Q: What does PBEsol give for hexagonal CdSe (cadmium selenide) [No. 194]?
A: The ΔH<sub>f</sub> is -0.44 eV per atom.
As measured, CdSe (α, P63mc) has a formation enthalpy of -136.6 kJ/mol (298.15 K, emf).

Task: estimate the LDA result for tetragonal HfTi<sub>2</sub>C<sub>3</sub> (hafnium titanium carbide) [No. 139].
Answer: ΔH<sub>f</sub> -0.90 eV per atom

Q: What does PBEsol give for trigonal HfZr<sub>3</sub>Al<sub>2</sub>C<sub>2</sub> (hafnium zirconium aluminum carbide) [No. 156]?
A: The ΔH<sub>f</sub> is -0.72 eV per atom.

Task: estimate the PBEsol result for cubic K<sub>7</sub>NaS<sub>4</sub> (potassium sodium sulfide) [No. 215].
Answer: ΔH<sub>f</sub> -1.06 eV per atom

Q: What does LDA give for cubic Zr<sub>4</sub>CN<sub>3</sub> [No. 221]?
A: The ΔH<sub>f</sub> is -1.91 eV per atom.

Q: What does PBE give for tetragonal Cu<sub>2</sub>Ge (copper germanide) [No. 129]?
A: The ΔH<sub>f</sub> is 0.05 eV per atom.

Task: estimate the r2SCAN result for hexagonal intermetallic PtCu [No. 194].
Answer: ΔH<sub>f</sub> 0.28 eV per atom

Task: estimate the revPBE result for hexagonal ScC<sub>2</sub> (scandium carbide) [No. 191].
Answer: ΔH<sub>f</sub> 0.39 eV per atom

Task: estimate the MACE-MPA-0 (machine-learned potential) result for CuAl2-type Ta<sub>2</sub>Ni [No. 140].
Answer: ΔH<sub>f</sub> -0.23 eV per atom

Q: What does PBEsol give for cubic intermetallic NiRu<sub>2</sub>Al [No. 216]?
A: The ΔH<sub>f</sub> is -0.08 eV per atom.

Q: What does LDA give for hexagonal ZrTiN<sub>2</sub> (zirconium titanium nitride) [No. 187]?
A: The ΔH<sub>f</sub> is -2.07 eV per atom.

Q: What does LDA give for cubic Li<sub>4</sub>I<sub>3</sub>Br [No. 221]?
A: The ΔH<sub>f</sub> is -1.57 eV per atom.

Q: What does PBE give for trigonal SrGaSiH [No. 156]?
A: The ΔH<sub>f</sub> is -0.41 eV per atom.

Task: estimate the r2SCAN result for hexagonal LiGaGe (lithium gallium germanide) [No. 186].
Answer: ΔH<sub>f</sub> -0.32 eV per atom

Task: estimate the WC result for tetragonal intermetallic LaSn<sub>2</sub>Pb [No. 123].
Answer: ΔH<sub>f</sub> -0.58 eV per atom

Task: estimate the PBEsol result for tetragonal LaLuV<sub>2</sub>O<sub>8</sub> (lanthanum lutetium vanadium oxide) [No. 119].
Answer: ΔH<sub>f</sub> -3.07 eV per atom

Task: estimate the r2SCAN result for HfZr2C3 [I4/mmm] (remark: doubtful: it includes the strain energy of another functional's geometry).
Answer: ΔH<sub>f</sub> -1.10 eV per atom

Q: What does PET-OMat-S (machine-learned potential) give for tetragonal intermetallic TaW<sub>3</sub> [No. 123]?
A: The ΔH<sub>f</sub> is -0.08 eV per atom.

Q: What does PW91 give for hexagonal Mo<sub>2</sub>AlN (molybdenum aluminum nitride) [No. 194] (remark: doubtful: it includes the strain energy of another functional's geometry)?
A: The ΔH<sub>f</sub> is -0.23 eV per atom.

Q: What does PBE give for hexagonal TaN (tantalum nitride) [No. 194]?
A: The ΔH<sub>f</sub> is -1.06 eV per atom.
When TaN (hexagonal) is measured, the formation enthalpy is -251 kJ/mol (298 K).

Q: What does PBEsol give for cubic Sr<sub>4</sub>Cl<sub>7</sub>F [No. 215]?
A: The ΔH<sub>f</sub> is -2.67 eV per atom.

Q: What does r2SCAN+rVV10 give for cubic LaB<sub>6</sub> (lanthanum boride) [No. 221] (remark: doubtful: it includes the strain energy of another functional's geometry)?
A: The ΔH<sub>f</sub> is -0.63 eV per atom.
As measured, it has a formation enthalpy of -400 kJ/mol (cubic hexaboride).

Q: What does LAK give for tetragonal Ag<sub>2</sub>InGaTe<sub>4</sub> (silver indium gallium telluride) [No. 82] (remark: doubtful: it includes the strain energy of another functional's geometry)?
A: The ΔH<sub>f</sub> is -0.37 eV per atom.

Q: What does r2SCAN give for hexagonal BP [No. 194]?
A: The ΔH<sub>f</sub> is 0.86 eV per atom.
Measurements on BP (cubic, F-43m) find a formation enthalpy of -115.5 kJ/mol (298 K).